Calculated properties

The etch step (*Si)2(*SiH)SiH + F2(g) → (*Si)2SiHF + *SiHF (F2 breaking the Si-Si dimer bond; doped with As; As in place of a subsurface Si, two bonds from the site) on Si(100)-(2×1):H with one H on each dimer atom (cell area 1.18 nm²) was studied in r2SCAN+rVV10, where its length of the new Si-F bond in the product (shorter of two) equals 1.60 Å and its length of the new Si-F bond in the product (longer of two) equals 1.60 Å.